Within r2SCAN meta-GGA, a (011)-oriented Ir3RhGe4 surface (Pm, #6) (slab: large) is found to have an E_ads of H2O (r2SCAN) of -0.39 eV, an E_ads of NH3 (r2SCAN) of -0.74 eV and a r2SCAN adsorption energy difference (H2O minus NH3) of 0.35 eV. Within r2SCAN meta-GGA, a (011)-oriented PtCu6O8 surface (Immm, #71) (slab: large) is found to have an E_ads of H2O (r2SCAN) of -1.25 eV, an E_ads of NH3 (r2SCAN) of -1.82 eV and a r2SCAN adsorption energy difference (H2O minus NH3) of 0.57 eV.